## bare β-Si3N4(0001), O atom (bonded to C; O-C 1.14 Å; one of 2 alike) of intact adsorbed dicobalt hexacarbonyl tert-butylacetylene, coverage 0.67 per nm²
r2SCAN on r2SCAN+rVV10 geometries results
remark: the surface is metastable, as it has a lower form; partly dissociated, with a bond stretched by over 18%; at best metastable, as a reacted form is lower; a bond of the surface opens; less sure, as electrons probably drifted into a level that the hole pulls down
final-state Bader charge of O, including the core-hole charge: -0.67 e
adsorbate's uptake of Bader electrons in response to core ionisation (overstates the charge transfer): 0.42

## Sb_Ti defect at a depth of 1.0 Å in Si-terminated C49-TiSi2(021), a < c < b setting, Sb displaced off-site
rev-vdW-DF2 results
remark: the real surface would probably be partly covered by its own adatoms; metastable, as the impurity lies lower away from the site
vertical offset of Sb above the highest atoms of the clean substrate: 1.02 Å
Sb displacement from the ideal lattice site: 2.07 Å
closest antimony–silicon contact distance: 2.68 Å
AIM atomic charge q_Sb: 0.16 e
maximum host-atom displacement: 0.23 Å